Simulation summary

r2SCAN+rVV10 run on clean wurtzite ZnO(10-10) surface, top Zn atom (originally bonded to 3 O) carrying 2 dmae (the surface has 2 H on its O atoms; dmae = 2-dimethylaminoethoxide), 1.34 nm² cell (remark: crowded by its periodic images) finished: Bader charge of the Zn atom = 1.32 e, total Bader charge of the ligands = -1.20 e, Zn atom outward displacement = 0.31 Å, smallest bond length linking the zinc atom to the surface = 1.94 Å, number of surface atoms still bonded to the Zn atom = 2
B3LYP-D4/C-PCM run on the second intermediate in the aqueous cleavage of the Si-O bond of Si(OSiH3)(OH)2-OSiH3 (a cluster model of SiO2) by H3PO4 with H3O⁺, 3 further explicit waters, etchant at 1 mol/L, its parts already together, associative path; at this point: adduct finished: r(Si–O_leaving) = 1.893 Å